First-principles data

With DFT-HSE06, we obtain for MgLaCuP2 (magnesium lanthanum copper phosphide) in No. 156 (remark: without LO-TO splitting) a maximum zone-center phonon frequency (no LO-TO splitting) of 364 1/cm. With DFT-PBEsol, we obtain for Li2LaAlO4 (lithium lanthanum aluminum oxide) in No. 121 (under biaxial strain of +0.8% in the (110) plane) a frequency of the lowest Γ-point optical mode (negative values denote imaginary frequencies) of 170.8 1/cm, a ⟨ε∞⟩ of 3.844 and an orientationally averaged refractive index in the long-wavelength limit of 1.961. With DFT-r2SCAN, we obtain for Sr3CaNi4C4 (strontium calcium nickel carbide) in No. 121 a mean atomic volume of 17.3 Å3/atom. Calculations on Y3PdAg2 intermetallic in No. 123 with DFT-r2SCAN (remark: without LO-TO splitting) yield a maximum zone-center phonon frequency (no LO-TO splitting) of 161 1/cm. As measured, unstrained CdSiAs2 (chalcopyrite, I-42d) has a band gap of 1.55 eV (298 K, direct). Calculations on chalcopyrite CdSiAs2 (+1.5% shear, axes [110] and [001]) with B3LYP+SOC yield a computed Eg of 1.23 eV. With DFT-HSE06, we obtain for Cd3SnS2Se2 in No. 65 a ΔEf of -0.54 eV/atom. Calculations on Na2PbCdCl6 in R3 with GW (G0W0@HSE06) yield a computed direct gap Eg,dir of 6.134 eV. Calculations on Si2N2O in No. 36 with DFT-r2SCAN (remark: without LO-TO splitting) yield a maximum zone-center phonon frequency (no LO-TO splitting) of 1086 1/cm.